Computed values

| Formula | Case | Theory | Remark | Mean high-frequency relative permittivity |
|---|---|---|---|---|
| t-phase ZrO2 (P42/nmc) with 3.12% Be (cation-site basis) and 1.56% compensating O vacancies (O-site basis) | epitaxial constraint: polar phase (001), biaxial strain 0%, orientation of lowest energy for this phase, 1 SQS, Zr31BeO63 | DFT (r2SCAN) | not checked against measurements; the tetragonal cell is distorted, and is tetragonal only on average | 4.91 |
| t-Hf0.5Zr0.5O2 (P42/nmc) with 3.12% N on the anion sites and 1.56% compensating O vacancies (per O site) | epitaxial constraint: polar phase (001), biaxial strain 0%, orientation of lowest energy for this phase, 1 SQS, Hf16Zr16O61N2 | r2SCAN+rVV10 | not checked against measurements; the tetragonal cell is distorted, and is tetragonal only on average | 4.99 |
| aluminum- and germanium-doped Pca2_1 HfO2 with the two dopants on 12.5% and 6.25% of the cation sites respectively and 3.12% of the O sites vacant for charge compensation | fully relaxed, single Hf26Al4Ge2O62 SQS | DFT (LDA) | not checked against measurements; the polar phase is strongly distorted | 4.90 |
| P42/nmc-phase Hf0.5Zr0.5O2 with 6.25% Al and 6.25% Gd cation substitution, compensated by vacancies on 3.12% of the O sites | fully relaxed, single Hf14Zr14Al2Gd2O62 SQS | DFT (r2SCAN) | not checked against measurements; the tetragonal cell is distorted, and is tetragonal only on average | 4.70 |
| cation-codoped polar orthorhombic ZrO2 containing Sc (6.25% of cation sites) and Mo (3.12% of cation sites) | fully relaxed, single Zr29Sc2MoO64 SQS | DFT (PBEsol) | not checked against measurements | 5.64 |
| t-phase Hf0.5Zr0.5O2 (P42/nmc) with 6.25% Lu (cation-site basis) and 1.56% compensating O vacancies (O-site basis) | epitaxial constraint: polar phase (111), biaxial strain 0%, orientation of lowest energy for this phase, 1 SQS, Hf15Zr15Lu2O63 | DFT (PBEsol) | not checked against measurements | 5.31 |
| Al-substituted HfO2 in the tetragonal P42/nmc structure (6.25% of cation sites, filled layer by layer in adjacent planes normal to the polar phase's c axis) with charge-balancing vacancies on 1.56% of the O sublattice | σ = 0, Hf30Al2O63 supercell | r2SCAN+rVV10 | not checked against measurements; the tetragonal cell is distorted, and is tetragonal only on average | 4.62 |
| cation-codoped polar orthorhombic ZrO2 containing Gd (12.5% of cation sites) and Nb (12.5% of cation sites) | fully relaxed, single Zr24Gd4Nb4O64 SQS | hybrid DFT (HSE06) | not checked against measurements; the polar phase is strongly distorted | 4.66 |
| monoclinic (P21/c) ZrO2 with Nb on 12.5% of the cation sites and N on 6.25% of the anion sites | stress-free, one quasi-random Zr28Nb4O60N4 cell | DFT (LDA) | not checked against measurements | 5.79 |
| dual cation-doped m-Hf0.5Zr0.5O2 (P21/c) with Y on 3.12% and Ga on 3.12% of cation sites and charge-compensating vacancies on 1.56% of O sites | fully relaxed, single Hf15Zr15YGaO63 SQS | r2SCAN+rVV10 | not checked against measurements | 4.66 |
| Yb-doped monoclinic Hf0.5Zr0.5O2 (P21/c) with Yb on 12.5% of cation sites and charge-compensating vacancies on 3.12% of O sites | fully relaxed, single Hf14Zr14Yb4O62 SQS | hybrid DFT (HSE06) | not checked against measurements | 4.24 |
| polar orthorhombic (Pca21) Hf0.5Zr0.5O2 with La on 6.25% of the cation sites, Ge on 3.12% of the cation sites and compensating vacancies on 1.56% of the O sites | stress-free, one quasi-random Zr15Hf14La2GeO63 cell | DFT (LDA) | not checked against measurements | 5.25 |
| La/F co-substituted tetragonal ZrO2 of space group P42/nmc, with La on 3.12% of cation sites and F on 1.56% of anion sites | fully relaxed, single Zr31LaO63F SQS | DFT (PBEsol) | not checked against measurements | 5.52 |
| monoclinic ZrO2 (P21/c) alloyed with Al and V at 6.25% and 6.25% of the metal sites, respectively | fully relaxed, single Zr28Al2V2O64 SQS | r2SCAN+rVV10 | not checked against measurements | 4.97 |
| tetragonal P42/nmc phase of Hf0.5Zr0.5O2 with Mo substituting on 12.5% of the cation sublattice, charge-balanced by vacancies on 6.25% of the cation sites | fully relaxed, single Zr14Hf12Mo4O64 SQS | hybrid DFT (HSE06) | not checked against measurements; the tetragonal cell is distorted, and is tetragonal only on average | 4.63 |
| t-phase ZrO2 (P42/nmc) with 6.25% Y (cation-site basis) and 1.56% compensating O vacancies (O-site basis) | epitaxial constraint: polar phase (111), biaxial strain -2%, orientation of lowest energy for this phase, 1 SQS, Zr30Y2O63 | DFT (LDA) | not checked against measurements | 5.52 |
| t-phase HfO2 (P42/nmc) with 6.25% In (cation-site basis) and 1.56% compensating O vacancies (O-site basis) | epitaxial constraint: polar phase (111), biaxial strain -2%, orientation of lowest energy for this phase, 1 SQS, Hf30In2O63 | DFT (LDA) | not checked against measurements; the tetragonal cell is distorted, and is tetragonal only on average | 5.01 |
| aluminum- and silicon-doped Pca2_1 ZrO2 with the two dopants on 6.25% and 3.12% of the cation sites respectively and 1.56% of the O sites vacant for charge compensation | fully relaxed, single Zr29Al2SiO63 SQS | r2SCAN+rVV10 | not checked against measurements; the polar phase is strongly distorted | 4.89 |
| Al-doped monoclinic Hf0.5Zr0.5O2 (P21/c) with Al on 18.8% of cation sites and charge-compensating vacancies on 4.69% of O sites | fully relaxed, single Hf13Zr13Al6O61 SQS | DFT (PBEsol) | not checked against measurements | 4.80 |
| monoclinic HfO2 (P21/c) alloyed with Y and Ta at 6.25% and 6.25% of the metal sites, respectively | fully relaxed, single Hf28Y2Ta2O64 SQS | DFT (LDA) | not checked against measurements | 5.02 |
| Fe-doped monoclinic HfO2 (P21/c) with Fe on 12.5% of cation sites and charge-compensating vacancies on 3.12% of O sites | fully relaxed, single Hf28Fe4O62 SQS | DFT (r2SCAN) | not checked against measurements | 4.70 |
| Al/F co-substituted tetragonal HfO2 of space group P42/nmc, with Al on 3.12% of cation sites and F on 1.56% of anion sites | fully relaxed, single Hf31AlO63F SQS | DFT (LDA) | not checked against measurements | 5.13 |
| cerium-doped tetragonal HfO2 (space group P42/nmc) with clustered, neighbouring dopants occupying 12.5% of the cation sites | σ = 0, Hf28Ce4O64 supercell | DFT (PBEsol) | not checked against measurements; the tetragonal cell is distorted, and is tetragonal only on average; the cell is held, and may deform if free | 5.51 |
| Pca2₁ Hf0.5Zr0.5O2 with 3.12% Co on cation sites, compensated by vacancies on 1.56% of O sites | fully relaxed, single Zr16Hf15CoO63 SQS | DFT (r2SCAN) | not checked against measurements | 4.86 |